tetragonal TaGaP [P4/nmm] | DFT (r2SCAN) | formation enthalpy -0.50 eV/atom
Cu3MoAs2 [P-4m2] | r²SCAN+rVV10 | formation enthalpy 0.00 eV/atom